Computed values

| Formula | Symmetry | Case | Method | Cohesive energy [eV per atom] |
|---|---|---|---|---|
| monoclinic CsBiGeS4 | P21/c | - | r2SCAN+rVV10 | 3.61 |
| Ag6Mo10O33 | P-1 | - | r2SCAN+rVV10 | 5.29 |
| cubic MnGa4 | Im-3m | - | r2SCAN meta-GGA | 3.06 |
| L12 LuPt3 | - | structure relaxed at the r²SCAN level | RPA | 6.25 |